Calculated properties

When a C atom (in C2H5OZn; bonded to 2 H, O and C) of the adsorbed product of the step O-ZnEt* + N2O → O-Zn(OEt)* + N2 (earlier: ZnEt2 binds at O-H and loses Et as C2H6) on hydroxylated wurtzite ZnO(0001) (5.6 bridging OH/nm²) (coverage 0.92 per nm²) is calculated with HSE06 ΔSCF on r2SCAN+rVV10 geometries (remark: its lab check passed, but had no case like this; the slab has an unscreened polarization field; the slab's own field lowers the top's lines by roughly 0.2 eV against the substrate's; the product may have lower forms), the core-level C 1s binding energy (from the vacuum level of the adsorbate-free surface, calibrated to one measured line) is 289.31 eV.
When a C atom (bonded to 3 H and C, and to Ru of the surface) of intact adsorbed Ru(acac)3 on bare Ru(0001) (coverage 0.63 per nm²) is calculated with RPBE ΔSCF on r2SCAN+rVV10 geometries (remark: its lab check passed, but had no case like this; partly dissociated, with a bond stretched by over 18%), the core-level C 1s binding energy (from the Fermi level, calibrated to one measured line) is 284.90 eV.
When a C atom (in C3H9O4Si; bonded to 3 H and Si) of the adsorbed product of the step O-SiMe2(OMe)* + O3 → O-SiMe(OMe)(OOOMe)* (earlier: SiMe2(OMe)2 binds at O-H and loses OMe as MeOH) on α-cristobalite SiO2(101) with 4.9 single silanols per nm² (coverage 0.61 per nm²) is calculated with PBEsol ΔSCF on r2SCAN+rVV10 geometries (remark: its lab check passed, but had no case like this; the product may have lower forms), the core-level C 1s binding energy (from the vacuum level of the adsorbate-free surface, calibrated to one measured line) is 290.34 eV.
We ran PBEsol ΔSCF on r2SCAN+rVV10 geometries on a C atom (bonded to 2 H, C and Zn, and to Hf of the surface) of intact adsorbed ZnEt2 on monoclinic HfO<sub>2</sub>(001) after fluorination, with 7.6 F atoms/nm² in bridge sites (coverage 0.95 per nm²) (remark: its lab check passed, but had no case like this; one of several forms of this termination; the surface is metastable, as it has a lower form) and found that its core-level C 1s binding energy (from the vacuum level of the adsorbate-free surface, calibrated to one measured line) is 289.41 eV.